DFT results

OFR2 predicts that Ti2SbS in R3m has a computed band gap of 0.00 eV.
r2SCAN gives In4Al3NP6 in R3m (remark: doubtful: the gap is so narrow that the bands may be crossed or inverted) a computed band gap of 0.10 eV.
HISS gives Sn4GeTe5 in I4 (+1.12% shear strain between [100] and [001]) a computed band gap of 0.53 eV.
HSE06 predicts that MgZrCu intermetallic in P4/nmm (at the lattice parameters of MgZrAg) has a computed band gap of 0.00 eV.